CuCrF4(100) surface [Cmmm], 10.1 Å thin film | PBE (remark: doubtful) | net spin moment: 0.6 μB per atom
L10 MnGa [P4/mmm], (101) surface, 13.1 Å film | PBE | net spin moment: 1.3 μB per atom
PdCrSb2, (10-10)-oriented film, thickness ~7 Å, As replacing the outermost Sb atoms | PBE | net spin moment: 0.7 μB per atom
TiCoCu2(110) surface [Pmmm], 8.7 Å thin film | revPBE (remark: doubtful) | net spin moment: 0.1 μB per atom
CsMn2P2(101) surface [I4/mmm], 7.3 Å thin film | PBEsol | net spin moment: 1.0 μB per atom
Mn3Sn(0001) surface [P63/mmc], 8.6 Å thin film | PBE | net spin moment: 1.8 μB per atom
FeAlF5(100) surface [Immm], 3.6 Å thin film | PBE | net spin moment: 0.6 μB per atom
CoTi [Pm-3m] | RPBE (remark: doubtful) | net spin moment: 0.4 μB per atom
CoC2N2S2 [C2/m], atomically thin sheet, 1 ML | HSEsol | net spin moment: 0.1 μB per atom
MnSnGe [P4/nmm] | PBE (remark: not the ground state) | net spin moment: 0.9 μB per atom
BaCo2As2(101) surface [I4/mmm], 11.1 Å thin film | PBEsol | net spin moment: 0.0 μB per atom
GdLaO3(11-20) surface [P3m1], 7.6 Å thin film | PBEsol | net spin moment: 1.4 μB per atom